Computed values

formula; system; theory; remark; result
α-cristobalite SiO2(101) with single silanols (one OH per surface Si) at 4.9 per nm²; "reaction O-Si(nPr)(OMe)2* + H → O-Si(nPr)(OMe)* + MeOH (ligand's removal by a hydrogen atom; following O-H* + Si(nPr)(OMe)3 → O-Si(nPr)(OMe)2* + MeOH; the grafted Si is bonded to one O of the surface), 1.63 nm² cell"; transition-state theory on ωB97M-V//r²SCAN+rVV10; not checked against measurements; "log10 of the rate of crossing the barrier in s⁻¹ (from the gas at 1 Torr, per free site, 100 °C) -16.7; log10 of the rate of crossing the barrier in s⁻¹ (from the gas at 1 Torr, per free site, 200 °C) -12.1; log10 of the rate of crossing the barrier in s⁻¹ (from the gas at 1 Torr, per free site, 300 °C) -9.1; log10 of the rate of crossing the barrier in s⁻¹ (from the gas at 1 Torr, per free site, 400 °C) -7.0"
non-crystalline Si3N4 with 4.3 surface NH2 and 4.3 surface NH per square nanometer; "bis(cyclopentadienyl)dimethylhafnium adsorbed on a full inhibitor layer of acetic acid (bound by AcOH + NH2* → C2H3O2* + NH3; 4.3 per nm²), less one molecule per cell,, 1.16 nm² cell"; transition-state theory on HSE06-D3(BJ)//r²SCAN+rVV10; "not checked against measurements; one patch of a glass that a learned potential made; the slab has a lower form; with estimated vibrations"; "Arrhenius activation energy of molecular desorption (250 °C) 0.83 eV; log10 of the rate constant of molecular desorption in s⁻¹ (150 °C) 7.9; log10 of the rate constant of molecular desorption in s⁻¹ (250 °C) 9.8; log10 of the rate constant of molecular desorption in s⁻¹ (350 °C) 11.1"